Simulation summary

Fe1 Ni2 Pt3 (space group No. 10) by DFT (r2SCAN) => magnetic moment per atom 1.0 μB per atom
Co1 Cu1 Ru1 (space group No. 44) by DFT (PBE) => magnetic moment per atom 0.4 μB per atom
Ga5AsSb4 (space group Imm2) by DFT (PBE) => cell parameter a 4.346 Å, b 21.66 Å, length of lattice vector c 6.100 Å, calculated density 5.268 g/cm^3, average nearest-neighbour interatomic distance 2.614 Å
RbNaMnO2 (space group Cccm) by PBE+U => cell parameter a 9.690 Å, b 10.16 Å, length of lattice vector c 6.982 Å